Simulation summary

| formula | case | theory | remark | shortest Ru–H distance between the molecule and an inhibitor (Ru in the molecule, H in the inhibitor) [Å] | z(Ru, precursor) − z(top heavy atom, undisturbed layer) [Å] | net molecular charge in the adsorbed state (Bader partitioning) [e] |
|---|---|---|---|---|---|---|
| a-Si₃N₄ with 4.3 NH₂/nm² and 4.3 NH/nm² | RuO4 adsorbed on a full inhibitor layer of octylphosphonic acid (bound by OctPO3H2 + NH2* → PC8H18O3* + NH3; 4.3 per nm²), cell footprint 1.16 nm² | r²SCAN+rVV10 | one patch of a glass that a learned potential made; the slab has a lower form | 3.06 | -1.3 | -0.07 |
| bare TiN(100) surface | (2,4-dimethylpentadienyl)(ethylcyclopentadienyl)ruthenium adsorbed on a full inhibitor layer of pyridine (bound by pyridine → C5H4N* + ½ H2; 4.5 per nm²), less one molecule per cell,, cell footprint 1.78 nm² | r²SCAN+rVV10 | its electronic state is in doubt | 3.00 | 3.2 | 0.01 |